Calculated properties

compound & method & remark & amorphous limit of thermal conductivity (Cahill–Pohl) at room temperature [W/(m·K)] & Cahill-Pohl minimum thermal conductivity at high temperature [W/(m·K)] & longitudinal speed of sound [km s⁻¹] & shear-wave velocity V_S [km s⁻¹] \\
\hline
amorphous C59H41 at 1.718 g/cm³ & r²SCAN+rVV10 & a learned potential made the glass & 1.8 & 2.7 & 8.68 & 4.77 \\
amorphous B46H29C15N10 at 2.484 g/cm³ & r²SCAN+rVV10 & a learned potential made the glass; the glass is under strong stress & 2.0 & 4.9 & 13.1 & 7.54 \\
melt-quenched amorphous 70HfO2-19SrO-11ZrO2 (mol%) & r²SCAN+rVV10 & a learned potential made the glass & 0.84 & 0.91 & 4.61 & 2.38 \\
melt-quenched amorphous Si0.58Al0.3Zr0.12O1.023N0.551 & r²SCAN+rVV10 & a learned potential made the glass & 1.3 & 1.7 & 7.61 & 4.20 \\
melt-quenched amorphous Si0.94Ca0.06O0.277N1.109 & r²SCAN+rVV10 & a learned potential made the glass & 1.5 & 2.2 & 9.29 & 5.39 \\
amorphous C46H32Si22 at 2.333 g/cm³ & r²SCAN+rVV10 & a learned potential made the glass & 1.8 & 2.8 & 9.50 & 5.65 \\
melt-quenched amorphous Ge40Si23S37 & r²SCAN+rVV10 & a learned potential made the glass; its conductivities tend to be high & 0.58 & 0.62 & 4.22 & 2.49 \\
melt-quenched amorphous 26.6Ta2O5-35.1HfO2-35.1ZrO2-3.2Al2O3 (mol%) & r²SCAN+rVV10 & a learned potential made the glass & 0.90 & 0.99 & 4.71 & 2.47 \\